At the HSE06 ΔSCF on r2SCAN+rVV10 geometries level, an N atom (in a molecule with no bond to the surface; bonded to H, C and N; donating an H bond to O) of intact adsorbed 1,2,4-triazole on OH/H-terminated Si(100)-(2×1) (one of each per dimer, all OH on the same side of the dimer row) (coverage 0.85 × 10¹⁴ cm⁻²) (remark: the surface is metastable, as it has a lower form) shows a N 1s BE (vs. E_vac of the adsorbate-free surface, one-point calibration to experiment) of 405.95 eV. According to optB88-vdW on rev-vdW-DF2 geometries, an ordered monolayer of the carboxylic acid C12H22O2 (R-COOH → RCOO* + ½ H2, R = undec-10-enyl) on pristine Ta(110) (remark: not checked against measurements; a small difference, which magnifies errors; at one density or more, a carboxylate has bent over, and binds through its carbon too) has a differential reaction energy per molecule from 3.72 to 4.35 molecules/nm² (negative = favorable) of -3.3 eV and a differential reaction energy per molecule from 4.35 to 5.21 molecules/nm² (negative = favorable) of -3.4 eV. According to RPBE at r2SCAN's lattice, the Sn_C-C_i complex in diamond (carbon) (charge -2, Cs symmetry, local vibrational mode: the 3rd highest of 6 found about its light atoms, mostly of atoms other than the defect's C) (remark: the defect has a further local mode, which wasn't calculated) has a harmonic frequency of 1498 cm-1. According to DFT (r2SCAN), an O atom (bonded to 1 In and 3 Zn; 2.31 Å from the defect) at an O vacancy with one H 2.3 Å away (charge -1; as H on metal; the missing O was bonded to 1 In and 4 Zn; the metals nearest to the vacant site are Zn at 1.5 Å, Zn at 1.7 Å, Zn at 2.0 Å, Zn at 2.4 Å and In at 2.4 Å) in amorphous In-Zn oxide (In:Zn = 1:5) (remark: not checked against measurements; a learned potential made the glass; it may ionize in a larger cell; metals trap two of the electrons, and in HSE06 such forms are almost never as stable as charge +1; without the cell's charged background, about 0.2 eV higher per unit of positive charge; with the core hole its sign may differ) has an initial-state O 1s binding energy relative to the average for oxygen in the defect-free film of -0.50 eV and an O 1s binding energy shift without final-state effects, relative to the same atom in the absence of the defect of -0.22 eV. According to PBEsol ΔSCF on r2SCAN+rVV10 geometries, a surface W atom (bonded to 10 W, and to O of the adsorbate; level with the adsorbate-free surface's top heavy atom; one of 2 alike) beside reacted SOCl2 (split into S (on W), O (on W) and 2 × Cl (on W)) on pristine W(110) (coverage 0.88 × 10¹⁴ cm⁻²) (remark: its lab check passed, but had no case like this; other products may be lower) has a BE(W 4f7/2) relative to the Fermi edge with single-line experimental calibration of 31.33 eV and a W 4f7/2 relative binding energy (substrate line set to zero) of -0.06 eV. According to PBEsol on r2SCAN+rVV10 geometries, RP Sr5Hf4O13 (orthorhombic Cmc2_1, stress-free, axes of the undistorted Ruddlesden-Popper cell, a ≤ b) (remark: not checked against measurements) has a mean Z*_aa(Sr) of 2.46 e, a mean Born effective charge Z*_bb of Sr of 2.46 e, an avg. Sr Born effective charge (BEC, cc component) of 2.56 e, a mean Z*_aa(Hf) of 5.68 e, a mean Born effective charge Z*_bb of Hf of 5.68 e and an avg. Hf Born effective charge (BEC, cc component) of 5.45 e. According to DFT (r2SCAN), an O atom (bonded to 2 Ga and 1 Zn at 1.84 to 1.99 Å) in amorphous In-Ga-Zn oxide (In:Ga:Zn = 1:3:6) (defect-free, quenched sample 8) (remark: such values missed their lab check; a learned potential made the glass) has a ¹⁷O C_Q of 5.28 MHz and a η (EFG) of 0.44. According to HSE06 on r2SCAN geometries, an O atom (bonded to 2 In and 1 Ga at 1.88 to 2.14 Å) in non-crystalline In–Ga–Zn oxide with [In]:[Ga]:[Zn] = 2:3:1 (quenched structure 5, no defects) (remark: such values missed their lab check; a learned potential made the glass) has a ¹⁷O C_Q of 5.53 MHz. According to DFT (r2SCAN), interstitial Zn (Zn_i) diffusion in iridium monosilicide (IrSi) (space group Pnma) (lattice parameters b < a < c) has a net Bader charge of the Zn atom in the transition state of 0.40 e, a transition-state zinc magnetic moment of 0 Bohr magnetons, a relaxation volume ΔV_rel at the transition state of 15.3 Å^3, a minimum Zn-Si distance at the transition state of 2.32 Å and a minimum Zn-Ir distance at the transition state of 2.41 Å. According to optB88-vdW//rev-vdW-DF2, MoO2(acac)2 adsorbed on Mo(110) precovered with 4.6 O per nm² (1.75 nm² cell, acac: acetylacetonate) (remark: the same calculation in rev-vdW-DF2 missed its lab check on clean surfaces) has a surface binding energy of the adsorbate, E_b (negative if bound) of -5.48 eV. According to PBEsol on HSE06 geometries, the Zr_La-V_O complex in hexagonal lanthana (space group P-3m1) (charge -2, spin 3/2, on the O site with 4 La at a mean 2.39 Å, about C3v symmetry, nucleus: La with 7 O at 2.36 to 2.79 Å, 3.7 Å from the atom with the most spin) has a spin-up minus spin-down electron count in the atom's Voronoi cell of 0.150 electrons. According to HSE06 ΔSCF on r2SCAN geometries, a Ga atom (with a share of the trapped electrons; neighbours O at 1.89, 1.95 and 1.95 Å; nearest metal Ga at 2.59 Å; 1.56 Å from the defect) at an O vacancy (charge 0; the missing O was bonded to 2 Ga and 1 Zn; nearest metals Ga at 1.5 Å, Ga at 1.6 Å, Zn at 2.2 Å, Zn at 3.6 Å and Zn at 3.6 Å) in non-crystalline In–Ga–Zn oxide with [In]:[Ga]:[Zn] = 1:4:1 (remark: not checked against measurements; a learned potential made the glass) has a ΔE_B(Ga 2p) with respect to the pristine-film Ga average of -0.05 eV. According to DFT (r2SCAN), GB diffusion of F in fcc Rh, Σ9 (114)[1-10] symmetric tilt boundary (remark: this method missed its lab check) has a F–V pair migration energy along [1-10] (Rh sites) of 1.64 eV, a F–V pair migration energy along [22-1] (Rh sites) of 1.93 eV, a migration activation energy E_m of the F interstitial along [1-10] of 0.63 eV and a migration activation energy E_m of the F interstitial along [22-1] of 1.93 eV. At the HISS level, the Al_Ga-V_Ga complex in wurtzite gallium(III) nitride (net spin moment: 2 μB for charge -1, 1 μB for charge -2) (remark: from an extrapolated curve; such barriers missed their lab check, and real ones can be far lower) shows a ΔE_b for electron capture, q = -1 (classical, from potential energy curves along the configuration coordinate) of 0.42 eV and an E_b,p (classical, CC diagram, q = -2 before capture) of 0.99 eV. According to HSE06 on r2SCAN geometries, an In atom (bonded to 6 O; 3.83 Å from the defect) at an O vacancy with one H 2.8 Å away (charge -1; as H on metal; the missing O was bonded to 3 In; the metals nearest to the vacant site are In at 1.9 Å, In at 2.0 Å, In at 2.5 Å, In at 3.1 Å and In at 3.2 Å) in non-crystalline In–Ga–Zn oxide with [In]:[Ga]:[Zn] = 4:2:3 (remark: such values missed their lab check, which had only other elements; a learned potential made the glass; metals trap two of the electrons, and in HSE06 such forms are almost never as stable as charge +1) has a ¹¹⁵In C_Q of -300 MHz. According to LAK on r2SCAN geometries, an In atom (bonded to 7 O; 3.64 Å from the defect) at an O vacancy with one H 2.8 Å away (charge -1; as H on metal; the missing O was bonded to 2 In and 2 Ga; the metals nearest to the vacant site are In at 1.8 Å, Ga at 1.9 Å, In at 2.2 Å, Ga at 2.5 Å and Ga at 3.6 Å) in amorphous indium gallium oxide with an atomic In:Ga ratio of 2:1 (remark: such values missed their lab check, which had only other elements; a learned potential made the glass; metals trap two of the electrons, and in HSE06 such forms are almost never as stable as charge +1; includes a lasting rearrangement of the glass) has a ¹¹⁵In C_Q of -231 MHz. At the HSE06 on r2SCAN geometries level, an In atom (bonded to 5 O and 1 H; to 5 O without the defect; 1.88 Å from the defect) at an O vacancy holding one H (charge -1; as H on metal; the missing O was bonded to 1 In and 2 Ga; nearest metals In at 1.9 Å, Ga at 2.0 Å, Ga at 2.8 Å, Ga at 3.5 Å and Ga at 3.6 Å) in amorphous indium gallium oxide with an atomic In:Ga ratio of 1:5 (remark: such values missed their lab check, which had only other elements; a learned potential made the glass; it may ionize in a larger cell; metals trap two of the electrons, and in HSE06 such forms are almost never as stable as charge +1) shows a ¹¹⁵In C_Q of 271 MHz. At the CCSD(T)//ωB97X-D3(BJ) level, the gas-phase dissociative electron attachment e⁻ + MgCl(OtBu) → Mg(OtBu)⁻ + Cl (remark: not checked against measurements) shows a thermodynamic threshold energy at 0 K of 3.50 eV. At the hybrid DFT (HSE06) level, the N_O-N_O complex in c-indium(III) oxide (charge +2, spin 1, about C2 symmetry, nucleus: In with 6 O at 2.12 to 2.23 Å, 4.83 Å from the atom with the most spin, mean of 2 alike) shows a spin-up minus spin-down electron count in the atom's Voronoi cell of 0.001 electrons and a local p-channel spin population (PAW-sphere projection) of 0.001 electrons. At the HSE06 on r2SCAN geometries level, an O atom (bonded to 3 Ga; 3.76 Å from the defect) at an O vacancy holding two H (charge +2; as one H on metal and a hydroxyl; the missing O was bonded to 3 Ga; nearest metals Ga at 1.7 Å, Ga at 2.1 Å, Ga at 2.9 Å, Ga at 3.3 Å and Ga at 3.4 Å) in Ga2O3 with an amorphous structure (remark: such values missed their lab check; a learned potential made the glass) shows a ¹⁷O C_Q of 4.81 MHz. At the PBEsol on HSE06 geometries level, a Si dangling bond (backed by one Ge, one O and one Si) (charge -1; at the Si0.5Ge0.5/SiO2 interface at the channel's lower face; nearest its centre are Si at 0.0 Å, O at 1.7 Å and Si at 2.4 Å) in a stack of HfO2/SiO2 bilayer on (001)-oriented Si0.5Ge0.5 epitaxially strained to the Si lattice (remark: atoms' shifts narrowly missed their lab check; one small model of the interface; the alloy is an ordered stand-in) shows a defect-induced initial-state Si 2p binding-energy shift averaged over 2 atoms 4.0 Å from the defect center of -0.29 eV, an initial-state Ge 2p binding energy shift due to the defect, for a single atom 4.0 Å from the defect centre of -0.30 eV, an initial-state O 1s binding energy shift due to the defect, for a single atom 4.0 Å from the defect centre of -0.16 eV, an initial-state O 1s binding energy shift due to the defect, for a single atom 4.1 Å from the defect centre of -0.15 eV, an initial-state Si 2p binding energy shift due to the defect, for a single atom 4.1 Å from the defect centre of -0.27 eV and an initial-state Ge 2p binding energy shift due to the defect, for a single atom 4.2 Å from the defect centre of -0.30 eV. At the rev-vdW-DF2 level, the reaction Ru(dmbd)(CO)3(g) + 5/4 CH3OH(g) → Ru(s) + 5/4 dmbd(g) + 3/2 CO2(g) + 5/4 HCHO(g) (dmbd: 2,3-dimethylbutadiene) (remark: this method missed its lab check, putting depositions too far uphill) shows a reaction energy from total electronic energies of 0.48 eV, a ΔG_rxn (200 °C, each gas at 1 bar) of -0.68 eV, a ΔG_rxn (300 °C, each gas at 1 bar) of -0.90 eV and a ΔG_rxn (400 °C, each gas at 1 bar) of -1.11 eV. According to PBEsol + non-self-consistent spin-orbit coupling on rescaled r2SCAN geometries, tantalum monocarbide (TaC) (space group Fm-3m) (remark: not checked against measurements) has an area-normalised bulk conductance in the ballistic limit ([001] direction, 300 K) of 0.948 ×10¹⁵ S/m². According to r2SCAN+rVV10//rev-vdW-DF2, SiHCl3(ads) → SiHCl2(ads) + Cl(ads) on Si-terminated TaSi2(10-12), N(CH3)2-precovered at 3.9 nm⁻² (surface cell area 1.53 nm²) (remark: not checked against measurements; the layer rearranges into a higher form than its reference, and a lower one may exist) has a reaction energy E_rxn, non-interacting separate adsorbates of -0.23 eV.